Computed values

| Crystal | Symmetry | Case | Functional | Result | lab value |
|---|---|---|---|---|---|
| TiSiO4 | Cmmm | -2.25% uniaxial strain along [100] | MACE-MPA-0+D3(BJ) (machine-learned potential) | energy relative to the unstrained cell 6.460 meV/atom; uniaxial stress, positive in tension -10.22 GPa | - |
| Cu<sub>6</sub>GaGe | Pmm2 | - | PBEsol | volume 12 Å³/atom | - |
| SrPbSn2O6 | I-42m | - | PBE+D3 | volume 14 Å³/atom | - |
| BaSrTi<sub>2</sub>O<sub>6</sub> | P4/mmm | - | PBEsol | volume 12 Å³/atom | - |
| K4InTaCl12 | R-3m | +1.5% biaxial strain in the (0001) plane | HSE06@PBE | calculated smallest direct gap 3.340 eV | - |
| Ga<sub>2</sub>NP | P3m1 | - | PET-MAD-S 1.6 (machine-learned potential) | lowest optical phonon at the zone centre (negative if imaginary) 101.9 cm⁻¹ | - |
| Co3S4 | Fd-3m | +2.25% biaxial strain in the (001) plane | PBEsol | density 5.190 g/cm³; mean distance to the nearest neighbour 2.144 Å; shortest distance from Co to its first shell of neighbours 2.112 Å; longest distance from Co to its first shell of neighbours 2.246 Å; strain normal to the (001) plane -2.439 % | unstrained Co3S4 (linnaeite, Fd-3m): density = 4.8 g/cm³ |
| SbB4As5 | R3m | - | GFN1-xTB (tight binding) | volume 15 Å³/atom | - |